Calculated properties

| formula | space group | system | theory | remark | result |
|---|---|---|---|---|---|
| amorphous ternary oxide containing indium and gallium in a mole ratio of 2 to 1 | - | Ga atom (bonded to 4 O; 3.54 Å from the defect) at an O vacancy (charge +2; the missing O was bonded to 3 In and 1 Ga; nearest metals Ga at 2.1 Å, In at 2.4 Å, In at 2.6 Å, Ga at 3.2 Å and In at 3.3 Å) | LAK on r2SCAN geometries | such values missed their lab check; a learned potential made the glass | quadrupole coupling C_Q of ⁷¹Ga 22.1 MHz |
| monoclinic HfO₂ | P2₁/c, no. 14 | point defect Oᵢ, energetically preferred configuration in each charge state | hybrid DFT (HSE06) | not checked against measurements | change in formation energy at a hydrostatic volume change of -1.5% (charge -2, Fermi level at the valence band top) 71 meV; change in formation energy at a hydrostatic volume change of +1.5% (charge -2, Fermi level at the valence band top) -30 meV; change in formation energy at -2% biaxial strain in the (001) plane (charge -2, Fermi level at the valence band top) 86 meV; change in formation energy at +2% biaxial strain in the (001) plane (charge -2, Fermi level at the valence band top) 24 meV; change in formation energy at -1% strain under uniaxial stress along [100] (charge -2, Fermi level at the valence band top) 9 meV; change in formation energy at +1% strain under uniaxial stress along [100] (charge -2, Fermi level at the valence band top) 3 meV |
| one Cu atom adsorbed on two W monolayers grown pseudomorphically on Mo(110) | - | - | r2SCAN+rVV10 | not checked against measurements; the added element's arrangement is assumed | hopping diffusion barrier in the easiest direction 0.321 eV |
| substrate-free Hf₀.₅Zr₀.₅O₂ film 3 cation layers thick, cut parallel to the (112) plane of the tetragonal P42/nmc crystal | - | indices based on a 3.6 × 3.6 × 5.2 Å unit cell, Hf and Zr ordered on alternate planes, no adsorbates, symmetry fixed | one-shot HSE06 on r2SCAN+rVV10 orbitals and geometries | this method missed its lab check; keeps its phase only while its symmetry is held; the k-mesh can miss a band edge | ionisation energy (from the bulk band edge, mean of both faces) 7.27 eV |
| Al3Sc | Pm-3m | Mg on Al's site, rich limits set by the pure elements or spontaneous vacancies, ignoring other compounds | DFT (r2SCAN) | not checked against measurements | solution energy (Al-rich, Mg from bulk Mg) 0.50 eV; solution energy (Sc-rich, Mg from bulk Mg) -0.16 eV |
| gas-phase dissociative electron attachment e⁻ + SnMe3(iPr) → SnMe2(iPr) + CH3⁻ | - | - | r2SCAN-D4//ωB97X-D3(BJ) | not checked against measurements | thermochemical threshold energy at 0 K 2.80 eV |
| H_i in a-In-Ga-Zn-O (In:Ga:Zn = 3:1:2) | - | sample #2, 168 atoms | HISS + transition-state theory with r2SCAN prefactors | a learned potential made the glass; the activation energy is too high, to judge by measurements; the highest saddle's energy is only estimated | log10 of the defect's diffusivity in cm²/s (charge +1, at 100 °C) -20.7; log10 of the defect's diffusivity in cm²/s (charge +1, at 200 °C) -16.6; log10 of the defect's diffusivity in cm²/s (charge +1, at 300 °C) -13.9; log10 of the defect's diffusivity in cm²/s (charge +1, at 400 °C) -12.0 |
| otherwise H-saturated Si(001)(2×1) | - | reaction SnCl4(g) → SnCl3* + Cl* (dissociative adsorption) at the two atoms of one dimer (bare Si and bare Si), 2.36 nm² slab cell | HSE06-D3(BJ)//r2SCAN+rVV10 | not checked against measurements | reaction energy (from the separated reactants to the product) -3.63 eV |
| aqueous [NbOCl₂(OH)₃]²⁻ ion | - | distorted octahedral, S = 0 | B3LYP-D4/C-PCM with no outer waters | - | O-H bond length of the most positive H 0.970 Å; zero-point energy 112.4 kJ/mol; coordination number of Nb 6 |
| two-quintuple-layer α-In₂Se₃ slab (tetrahedral sides adjoining the van der Waals gap) during interlayer slip from AcBbA-BcCaB to AcBbA-CaAbC | - | site order: bottom to top, uppercase = anion | rev-vdW-DF2 | not checked against measurements; a layer's own planes slip at some shifts, so it may keep its form only by symmetry; sensitive to the choice of valence shells | energy of a shear domain wall (Frenkel-Kontorova model) 0.632 eV/nm; energy of a tensile domain wall (Frenkel-Kontorova model) 1.141 eV/nm; width of a tensile domain wall (Frenkel-Kontorova model) 6.29 nm |
| gaseous Nb(OH)3 | - | name: trihydroxoniobium | ωB97M-V//ωB97X-D3(BJ) | not checked against measurements | anion vertical detachment energy 0.69 eV |
| Ru | Fm-3m, no. 225 | Ru-site In at the (111) ISF | r2SCAN (VASP) | this method missed its lab check; the reference site may not be converged | change in the fault energy per 1% of sites (estimated for a dilute random solution) 33.2 mJ/m² |